| Compound | Case | Theory | Remark | Product bond length r(H–Ge) for the newly formed bond [Å] |
|---|---|---|---|---|
| otherwise clean Si(001)-2×1, with its top layer of Ge | reaction SbH* → Sb* + H* (decomposition of an adsorbed fragment; the group's H moves to a surface Ge atom that is two bonds from its site) bridging the two atoms of one dimer (Ge and Ge), 2.36 nm² cell | r²SCAN+rVV10 | the path was followed in a higher electronic state | 1.54 |